First-principles data

Within HSE06, HfSiO4 (P21/m) is found to have a theoretical band-gap energy of 6.9 eV. Measurements on HfSiO4 (amorphous) find a band gap of 6.0 eV.
Within DD-r2SCANH, zincblende MgTe (biaxially strained by -1% in the (111) plane) is found to have a theoretical band-gap energy of 3.9 eV. Experimentally, unstrained MgTe (zincblende, F-43m) has a band gap of 3.4 eV (direct, low temperature).